Computed values

formula, case, method, remark, result
Langmuir–Hinshelwood step cyclo[C(CHCH2)CH(O)CHCHCH](a) + O(a) → cyclo[C(CHCH)CH(O)CHCHCH](a) + OH(a) over Rh(100), -, RPBE//rev-vdW-DF2, not checked against measurements, reaction energy (each species adsorbed separately) 0.05 eV
bare Ir(111) surface, "reaction NH2* → NH* + H* (ligand's decomposition on a metal; following NH3 → NH2* + H), 1.02 nm² cell", RPBE//r2SCAN+rVV10, not checked against measurements, reaction energy 0.05 eV